Calculated properties

antifluorite K2SnCl6 by DFT (r2SCAN) → cell length a 10.01 Å, crystallographic density Dx 2.717 g/cm³, mean nearest-neighbour (NN) spacing 2.685 Å [lab value: a = 9.96 Å (K2PtCl6 type), density 2.687 g/cm³ (specific gravity)]